{"formula": "acetic acid adsorbed on InP(100)-(2×2), ending in P dimers with one H each", "case": "coverage 0.72 per nm², intact", "xc": "r2SCAN+rVV10", "shortest adsorbate-surface H(ads)···P(surf) contact (non-bonded) [angstrom]": 2.25, "maximum change in C–O bond length upon adsorption [angstrom]": -0.029, "maximum change in O–H bond length upon adsorption [angstrom]": 0.026, "largest change in d(C–C) from the free to the adsorbed molecule [angstrom]": -0.002}